Simulation summary

Q: What does r²SCAN give for rhombohedral ordered Ga0.8Al0.2P (R3m, rhombohedral) (+1.6% biaxial strain in the (0001) plane)?
A: The hole mass (harmonic mean over directions) is 0.263 m_e.

Task: estimate the r²SCAN result for Al4B3P7 (Imm2).
Answer: hole mass (harmonic mean over directions) 0.320 m_e

Task: estimate the r²SCAN result for hexagonal LaYO3 (P-6m2, hexagonal) (-0.8% biaxial strain in the (0001) plane).
Answer: hole mass (harmonic mean over directions) 1.618 m_e, energy relative to the unstrained cell 1.981 meV/atom and mean in-plane stress, positive in tension -1.731 GPa

Q: What does LDA give for Bi3SbO2S4 (Cm) (at 6 GPa)?
A: The hole mass (harmonic mean over directions) is 0.828 m_e.

Task: estimate the vdW-DF3-opt2 result for trigonal CaPAsO6 (P312, trigonal) (remark: doubtful).
Answer: hole mass (harmonic mean over directions) 5.847 m_e

Q: What does GGA-PBEsol give for tetragonal Na2Li2SeTe (P4mm, tetragonal) (remark: doubtful: two programs disagree under PBEsol)?
A: The hole mass (harmonic mean over directions) is 0.662 m_e.

Task: estimate the r2SCAN+D3(BJ) result for C6H8N8O8 (C2/m).
Answer: hole mass (harmonic mean over directions) 1.276 m_e

Q: What does r2SCAN-L give for MgZnO2 (I-42d) (+1.5% biaxial strain in the (001) plane)?
A: The hole mass (harmonic mean over directions) is 1.032 m_e.

Q: What does LMBJ give for CsCl-type MgO?
A: The hole mass (harmonic mean over directions) is 1.221 m_e.

Task: estimate the GGA-PBEsol result for monoclinic Zn2Si2SbPAs2 (C2, monoclinic).
Answer: hole mass (harmonic mean over directions) 0.154 m_e

Q: What does r²SCAN give for orthorhombic TlPbIBr2 (Cmc21, orthorhombic) (on the lattice of CsPbIBr2) (remark: doubtful)?
A: The hole mass (harmonic mean over directions) is 1.005 m_e.

Task: estimate the r²SCAN result for orthorhombic In4AlP4Sb (Imm2, orthorhombic) (remark: doubtful).
Answer: hole mass (harmonic mean over directions) 0.187 m_e